First-principles data

formula	symmetry	system	functional	remark	electron band mass [m_0]
NbN	I4₁md	-	DFT (PBEsol)	doubtful: the gap is so narrow that the bands may be inverted	0.47
Li₇NbO₆	R3	+1% isotropic strain within the (101̄0) plane	DFT (PBEsol)	doubtful	2.53
MnO	R3̄m	-1% isotropic strain within the (0001) plane	DFT (r2SCAN)	-	0.33
RbPbBr₃	Pm3̄m	cell parameters taken from RbCdBr₃	DFT (r2SCAN)	-	0.12
KHV2O6	R3	-	PW91	doubtful	3.10
K₆ZnSe₄	P6₃mc	at 1 GPa	DFT (r2SCAN)	-	0.33
rhombohedral KNbO3	R3m	-	mBJ	-	0.85
Ga4TeSeS2	P3m1	-	DFT (LDA)	-	0.11